Computed values

Crystal; Symmetry; System; Functional; Remark; Result
MoIr3Co2; P-6m2; -; LAK; -; "density of states N(E) averaged over approximately EF ± 0.2 eV 0.545 states/eV per atom; spin polarization near EF -28.92 %; max. atomic spin moment ms 2.131 μB"
Hg4GeSTe4; I4mm; -; HSE; -; density of states N(E) averaged over approximately EF ± 0.2 eV 0.300 states/eV per atom
hexagonal LaPdAl; P-6m2; -; SCAN+rVV10; -; "density of states N(E) averaged over approximately EF ± 0.2 eV 0.770 states/eV per atom; average Fermi velocity 4.482 10⁵ m/s"
Co2Ag3Ir3; Amm2; on the lattice of Co2Ag3Cu3; HSE03; -; "density of states N(E) averaged over approximately EF ± 0.2 eV 0.428 states/eV per atom; spin polarization near EF -29.88 %; max. atomic spin moment ms 2.310 μB"
monoclinic CrCo2Te4; C2/m; on the lattice of CrRh2Te4; BLYP; -; "density of states N(E) averaged over approximately EF ± 0.2 eV 0.520 states/eV per atom; spin polarization near EF 55.68 %; max. atomic spin moment ms 3.037 μB"
monoclinic Nb2Co7; C2/m; +0.8% biaxial strain in the (100) plane; GGA-PBEsol; -; "density of states N(E) averaged over approximately EF ± 0.2 eV 1.449 states/eV per atom; spin polarization near EF -47.05 %; max. atomic spin moment ms 0.967 μB; strain energy 0.546 meV atom⁻¹; direction-averaged in-plane stress σip (positive for tension) 1.257 GPa"
hexagonal AuPb; P6_3/mmc; on the lattice of AuSn; WC+SOC; -; "density of states N(E) averaged over approximately EF ± 0.2 eV 0.315 states/eV per atom; average Fermi velocity 11.58 10⁵ m/s"
monoclinic PbSi7C2; Cm; -; GFN1-xTB (tight binding); -; density of states N(E) averaged over approximately EF ± 0.2 eV 0.067 states/eV per atom
SrZnIn3; I4mm; -; r²SCAN+D3(BJ)+SOC; -; density of states N(E) averaged over approximately EF ± 0.2 eV 0.227 states/eV per atom
InGaAs2; Cmmm; on the lattice of InGaSb2; GGA-PBEsol; doubtful: a control may not isolate what it is meant to, or may not be quite as described; density of states N(E) averaged over approximately EF ± 0.2 eV 0.570 states/eV per atom
Re3Ir; Pm-3m; -; HSE; -; "density of states N(E) averaged over approximately EF ± 0.2 eV 0.503 states/eV per atom; average Fermi velocity 7.744 10⁵ m/s"
GdPd2Si2; I4/mmm; -1.5% uniaxial strain along [001]; PBEsol+U; -; "density of states N(E) averaged over approximately EF ± 0.2 eV 0.479 states/eV per atom; spin polarization near EF -7.43 %; max. atomic spin moment ms 6.907 μB"
tetragonal BaNiSn3; I4mm; -; TM; -; density of states N(E) averaged over approximately EF ± 0.2 eV 0.381 states/eV per atom
monoclinic Te3Se4; C2/m; at 1.5 GPa; LDA; doubtful: it relaxed to a cell whose proportions differ from the given one's by over 8%; density of states N(E) averaged over approximately EF ± 0.2 eV 0.411 states/eV per atom
rhombohedral Tl4CsH5; R-3m; -; r²SCAN; -; density of states N(E) averaged over approximately EF ± 0.2 eV 0.158 states/eV per atom
cubic TiCr2; Fd-3m; +2.4% uniaxial strain along [111]; r²SCAN; doubtful: the k-mesh, or the interpolation on it, may be too coarse; density of states N(E) averaged over approximately EF ± 0.2 eV 0.504 states/eV per atom